CH2 adsorbed on the Ru(0001) surface with 2.5 preadsorbed acetylacetonate ligands per nm², 1.59 nm² cell, acac: acetylacetonate by rev-vdW-DF2 → net Bader charge on the adsorbate -0.49 e, work function change on adsorption -0.09 eV, highest harmonic wavenumber of the adsorbate 2932 cm-1
RhO(chd) adsorbed on Rh(100), chd: 1,3-cyclohexadiene by rev-vdW-DF2 → net Bader charge on the adsorbate -0.60 e, work function change on adsorption (one adsorbate per 1.16 nm²) -0.89 eV, highest harmonic wavenumber of the adsorbate 3027 cm-1
CH3CH2O adsorbed on the Ir(111) surface with 1.9 preadsorbed Cp ligands per nm², 1.61 nm² cell by rev-vdW-DF2 (remark: the layer has a lower arrangement that the search missed) → net Bader charge on the adsorbate -0.46 e, work function change on adsorption -0.01 eV, highest harmonic wavenumber of the adsorbate 3007 cm-1
CH3OH on I-precovered Mo(321) (6.3 I/nm²), 1.11 nm² cell by rev-vdW-DF2 → net Bader charge on the adsorbate -0.02 e, work function change on adsorption -0.28 eV, highest harmonic wavenumber of the adsorbate 3376 cm-1
atomic F adsorbed on Ru/Si-terminated CsCl-type RuSi(110) precovered with 10.3 F per nm², 0.97 nm² cell by rev-vdW-DF2 (remark: the surface itself rearranges; the layer rearranges into a lower form than its reference; an adsorbed state may be short-lived; the search may have missed a lower arrangement of the layer; may include a further rebuilding of the surface; the layer is metastable) → net Bader charge on the adsorbate -0.83 e, work function change on adsorption 0.16 eV, highest harmonic wavenumber of the adsorbate 660 cm-1